{"formula": "wz-ZnO with a cation-site Mg concentration of 16.7%", "case": "cell and ions relaxed to zero stress, single Zn40Mg8O48 SQS cell", "xc": "GGA-PBEsol", "remark": "not checked against measurements", "electromechanical coupling coefficient k_t² [%]": 8.7}
{"formula": "wz-Al0.67Sc0.33N with a cation-site In concentration of 8.33%", "case": "cell and ions relaxed to zero stress, single Al28Sc16In4N48 SQS cell", "xc": "r²SCAN", "remark": "the same calculation in r2SCAN+rVV10 missed its lab check", "electromechanical coupling coefficient k_t² [%]": 17.1}
{"formula": "zinc- and hafnium-codoped wurtzite GaN, with 25% and 25% of cation sites occupied, respectively", "case": "cell and ions relaxed to zero stress, single Ga24Zn12Hf12N48 SQS cell", "xc": "GGA-PBEsol", "remark": "not checked against measurements", "electromechanical coupling coefficient k_t² [%]": 18.3}
{"formula": "oxygen-doped wurtzite AlN (6.25% of the anion sites) with 2.08% compensating cation vacancies", "case": "(0001)-oriented layer strained 0% along both in-plane axes, Al47N45O3 cell", "xc": "r2SCAN+rVV10", "remark": "this method missed its lab check", "electromechanical coupling coefficient k_t² [%]": 6.8}
{"formula": "wurtzite ZnO with Mg on 66.7% of the cation sites", "case": "(0001) film at -1% biaxial strain, one quasi-random Mg32Zn16O48 cell", "xc": "LDA", "remark": "not checked against measurements", "electromechanical coupling coefficient k_t² [%]": 15.2}
{"formula": "wurtzite AlN alloyed with Zn at 2.08% of the metal sites and O at 2.08% of the non-metal sites", "case": "cell and ions relaxed to zero stress, single Al47ZnN47O SQS cell", "xc": "GGA-PBEsol", "remark": "the same calculation in r2SCAN+rVV10 missed its lab check", "electromechanical coupling coefficient k_t² [%]": 7.5}
{"formula": "zinc- and tantalum-codoped wurtzite GaN, with 4.17% and 2.08% of cation sites occupied, respectively", "case": "cell and ions relaxed to zero stress, single Ga45Zn2TaN48 SQS cell", "xc": "r²SCAN", "remark": "not checked against measurements", "electromechanical coupling coefficient k_t² [%]": 1.5}
{"formula": "wz-Al0.75Sc0.25N with a cation-site Y concentration of 8.33%", "case": "(0001) film, +3% biaxial strain, one Al32Sc12Y4N48 SQS", "xc": "LDA", "remark": "the same calculation in r2SCAN+rVV10 missed its lab check", "electromechanical coupling coefficient k_t² [%]": 39.0}
{"formula": "wz-AlN with a cation-site In concentration of 8.33%", "case": "(0001) film, 0% biaxial strain, one Al44In4N48 SQS", "xc": "LDA", "remark": "the same calculation in r2SCAN+rVV10 missed its lab check", "electromechanical coupling coefficient k_t² [%]": 7.1}
{"formula": "wz-GaN with a cation-site In concentration of 33.3%", "case": "(0001) film, 0% biaxial strain, one Ga32In16N48 SQS", "xc": "GGA-PBEsol", "remark": "not checked against measurements", "electromechanical coupling coefficient k_t² [%]": 2.3}
{"formula": "wurtzite GaN with Lu on 8.33% of the cation sites", "case": "(0001) film at +1% biaxial strain, one quasi-random Ga44Lu4N48 cell", "xc": "r²SCAN", "remark": "not checked against measurements", "electromechanical coupling coefficient k_t² [%]": 3.9}
{"formula": "wurtzite GaN with Li on 8.33% of the cation sites and Hf on 16.7% of the cation sites", "case": "stress-free, one quasi-random Ga36Hf8Li4N48 cell", "xc": "r2SCAN+rVV10", "remark": "not checked against measurements", "electromechanical coupling coefficient k_t² [%]": 8.3}